| crystal | case | functional | remark | surface stress σ_s parallel to the 5.75 Å side of the cell (+ tensile, − compressive) [N/m] | surface stress ⊥ 5.75 Å cell edge (+ tensile, − compressive) [N/m] | magnitude of the shear component of the surface stress along the 5.75 Å axis [N/m] |
|---|---|---|---|---|---|---|
| free-standing rutile (P42/mnm) GeO2(110) slab with 6 cation layers | p(2×1) cell, clean slab | r2SCAN+rVV10 | not checked against measurements | 4.39 | -1.63 | 0.00 |